First-principles data

formula; space group; system; method; O-B bond distance at the defect site [Å]
4H-carborundum; P63mc, No. 186; B–O defect pair (B_C–O_i), 4H polytype, charge state -1, point group Cs; RPBE at r²SCAN's lattice; 1.438